Simulation summary

Calculations on the Langmuir–Hinshelwood step acac(a) + H₂O₂(a) → Hacac(a) + OOH(a) over Rh(111) (Hacac: acetylacetone (enol), acac: acetylacetonate) with harmonic transition-state theory on r²SCAN+rVV10//rev-vdW-DF2 (remark: the same calculation in rev-vdW-DF2 missed its lab check on barriers; the path may rise further; only an estimate, as no saddle converged; the slab's lower magnetic state isn't used) yield a log10 of the forward rate coefficient in s⁻¹ per surface site at 200 °C, for unit coverages of the reactants of 12.8, a log10 of the forward rate coefficient in s⁻¹ per surface site at 300 °C, for unit coverages of the reactants of 12.7 and a log10 of the forward rate coefficient in s⁻¹ per surface site at 400 °C, for unit coverages of the reactants of 12.6.

With harmonic transition-state theory on r²SCAN+rVV10//rev-vdW-DF2, we obtain for bond cleavage in Mo(NH₂)Cl₃* yielding Mo(NH₂)Cl₂* and Cl* on the Mo/N-terminated (001) facet of β-phase Mo₂N (remark: the same calculation in rev-vdW-DF2 missed its lab check on barriers; may include the slab's own magnetism) a log10 k_fwd (s⁻¹) at 200 °C of 5.3, a log10 k_fwd (s⁻¹) at 300 °C of 6.6 and a log10 k_fwd (s⁻¹) at 400 °C of 7.6.

Calculations on the surface step CHNC(CH₃)NC* + O* → CNC(CH₃)NC* + OH* on the (101̄5) face of ruthenium with harmonic transition-state theory on optB88-vdW//rev-vdW-DF2 (remark: the same calculation in rev-vdW-DF2 missed its lab check on barriers) yield a log10 of the forward rate coefficient in s⁻¹ per surface site at 200 °C, for unit coverages of the reactants of -1.4, a log10 of the forward rate coefficient in s⁻¹ per surface site at 300 °C, for unit coverages of the reactants of 1.3, a log10 of the forward rate coefficient in s⁻¹ per surface site at 400 °C, for unit coverages of the reactants of 3.2 and a log10 of the backward rate constant in site⁻¹ s⁻¹ at 300 °C and unit coverages of -0.4.

With harmonic transition-state theory on r²SCAN+rVV10//rev-vdW-DF2, we obtain for CH₃ loss from Si(CH₃)₂(OC(CH₃)(CHC(CH₃)(O)))* to give Si(CH₃)(OC(CH₃)(CHC(CH₃)(O)))* and CH₃* on Mo(110) (remark: the same calculation in rev-vdW-DF2 missed its lab check on barriers) a log10 k_fwd (s⁻¹) at 200 °C of 8.2, a log10 k_fwd (s⁻¹) at 300 °C of 9.0, a log10 k_fwd (s⁻¹) at 400 °C of 9.6 and a log10 of the backward rate constant in site⁻¹ s⁻¹ at 300 °C and unit coverages of 4.1.

With harmonic transition-state theory on RPBE//rev-vdW-DF2, we obtain for SiFCH₃(ads) → SiCH₃(ads) + F(ads) on Si-terminated tetragonal WSi₂(112) (remark: the surface itself rearranges) a log10 k_fwd (s⁻¹) at 200 °C of 5.4, a log10 k_fwd (s⁻¹) at 300 °C of 6.6 and a log10 k_fwd (s⁻¹) at 400 °C of 7.5.

With harmonic transition-state theory on optB88-vdW//rev-vdW-DF2, we obtain for CH₃O_ads → HCHO_ads + H_ads on aluminum-terminated RuAl(100) (remark: the same calculation in rev-vdW-DF2 missed its lab check on barriers; a structure isn't fully relaxed) a log10 k_fwd (s⁻¹) at 200 °C of -0.4, a log10 k_fwd (s⁻¹) at 300 °C of 1.9, a log10 k_fwd (s⁻¹) at 400 °C of 3.6 and a log10 of the backward rate constant in site⁻¹ s⁻¹ at 300 °C and unit coverages of 5.2.

With harmonic transition-state theory on rev-vdW-DF2, we obtain for the elementary step SiH₂N(C(CH₃)(NCH₃))(CH₃)* → SiH₂* + Me-amd* over Ni-terminated δ-Ni₂Si(100) in the b < a < c setting (Me-amd: N,N'-dimethylacetamidinate) (remark: this method missed its lab check on barriers; no saddle was found on the path) a log10 k_fwd (s⁻¹) at 200 °C of 8.9, a log10 k_fwd (s⁻¹) at 300 °C of 9.9, a log10 k_fwd (s⁻¹) at 400 °C of 10.6 and a log10 of the backward rate constant in site⁻¹ s⁻¹ at 300 °C and unit coverages of 11.5.

With harmonic transition-state theory on optB88-vdW//rev-vdW-DF2, we obtain for the reaction Co(CH3C(O)CHC(CH2)O)(acac)2* → Co(acac)2* + CH3C(O)CHC(CH2)O* on Co/Si-terminated CoSi(100) (acac: acetylacetonate) (remark: the same calculation in rev-vdW-DF2 missed its lab check on barriers; the barrier may be too low, as DFT didn't follow the whole path; the barrier may be far too high, as the path may not begin at the reactant's lowest pose) a log10 k_fwd (s⁻¹) at 200 °C of 6.1, a log10 k_fwd (s⁻¹) at 300 °C of 7.5, a log10 k_fwd (s⁻¹) at 400 °C of 8.5 and a log10 of the backward rate constant in site⁻¹ s⁻¹ at 300 °C and unit coverages of 3.1.

With harmonic transition-state theory on RPBE//rev-vdW-DF2, we obtain for CHCHC_ads → CCHC_ads + H_ads on aluminum-terminated Al₃Ta(110) (remark: a much lower path may exist) a log10 k_fwd (s⁻¹) at 200 °C of -2.0, a log10 k_fwd (s⁻¹) at 300 °C of 0.7, a log10 k_fwd (s⁻¹) at 400 °C of 2.5 and a log10 of the backward rate constant in site⁻¹ s⁻¹ at 300 °C and unit coverages of 6.6.

Calculations on the reaction (MeCp)* + O* → cyclo[C(CH2)CHCHCHCH]* + OH* on Ir(111) with harmonic transition-state theory on optB88-vdW//rev-vdW-DF2 (remark: the same calculation in rev-vdW-DF2 missed its lab check on barriers; the barrier may be too low, as DFT didn't follow the whole path) yield a log10 of the forward rate coefficient in s⁻¹ per surface site at 200 °C, for unit coverages of the reactants of 2.4, a log10 of the forward rate coefficient in s⁻¹ per surface site at 300 °C, for unit coverages of the reactants of 4.3, a log10 of the forward rate coefficient in s⁻¹ per surface site at 400 °C, for unit coverages of the reactants of 5.5 and a log10 of the backward rate constant in site⁻¹ s⁻¹ at 300 °C and unit coverages of 2.5.

With harmonic transition-state theory on rev-vdW-DF2, we obtain for the reaction SiH3SiH* → SiH3* + SiH* on Si/Ti-terminated C54-TiSi2(131) (axes a < b < c) (remark: this method missed its lab check on barriers; an adsorbate has partly split) a log10 k_fwd (s⁻¹) at 200 °C of 11.8, a log10 k_fwd (s⁻¹) at 300 °C of 12.0 and a log10 k_fwd (s⁻¹) at 400 °C of 12.1.

With harmonic transition-state theory on optB88-vdW//rev-vdW-DF2, we obtain for the loss of one F atom from adsorbed CF₃ to the Cu(111) surface, leaving CF₂* and F* (remark: the same calculation in rev-vdW-DF2 missed its lab check on barriers) a log10 k_fwd (s⁻¹) at 200 °C of 8.3, a log10 k_fwd (s⁻¹) at 300 °C of 9.1, a log10 k_fwd (s⁻¹) at 400 °C of 9.7 and a log10 of the backward rate constant in site⁻¹ s⁻¹ at 300 °C and unit coverages of 10.6.

With harmonic transition-state theory on r²SCAN+rVV10//rev-vdW-DF2, we obtain for the reaction CH3O* → HCHO* + H* on Co/Si-terminated CoSi2(110) (remark: the same calculation in rev-vdW-DF2 missed its lab check on barriers; the barrier may be too low, as DFT didn't follow the whole path) a log10 k_fwd (s⁻¹) at 200 °C of -0.3, a log10 k_fwd (s⁻¹) at 300 °C of 1.8, a log10 k_fwd (s⁻¹) at 400 °C of 3.3 and a log10 of the backward rate constant in site⁻¹ s⁻¹ at 300 °C and unit coverages of 3.5.

With harmonic transition-state theory on rev-vdW-DF2, we obtain for MoO* dissociation into Mo* and O* on the Si-terminated (101̄1) surface of hexagonal MoSi₂ (remark: this method missed its lab check on barriers; the saddle has no imaginary mode on a rigid slab; the barrier may be far too high, as the path may not begin at the reactant's lowest pose) a log10 k_fwd (s⁻¹) at 200 °C of 2.9, a log10 k_fwd (s⁻¹) at 300 °C of 4.6, a log10 k_fwd (s⁻¹) at 400 °C of 5.8 and a log10 of the backward rate constant in site⁻¹ s⁻¹ at 300 °C and unit coverages of 8.3.

With harmonic transition-state theory on optB88-vdW//rev-vdW-DF2, we obtain for *AlH₃ → *AlH₂ + *H on theta-CuAl₂(001) (Al-terminated) (remark: the same calculation in rev-vdW-DF2 missed its lab check on barriers; the saddle is mainly another motion than the bond's breaking) a log10 k_fwd (s⁻¹) at 200 °C of 8.8, a log10 k_fwd (s⁻¹) at 300 °C of 9.6, a log10 k_fwd (s⁻¹) at 400 °C of 10.2, a log10 of the backward rate constant in site⁻¹ s⁻¹ at 300 °C and unit coverages of 10.3 and a log10 γ at 300 °C, γ = reaction probability per gas-surface collision of 0.0.

With harmonic transition-state theory on rev-vdW-DF2, we obtain for SiHI₃_ads → SiHI₂_ads + I_ads on silicon-terminated NbSi₂(101̄2) (remark: this method missed its lab check on barriers; an adsorbate has partly split; the barrier may be too low, as DFT didn't follow the whole path) a log10 k_fwd (s⁻¹) at 200 °C of 12.0, a log10 k_fwd (s⁻¹) at 300 °C of 12.1 and a log10 k_fwd (s⁻¹) at 400 °C of 12.1.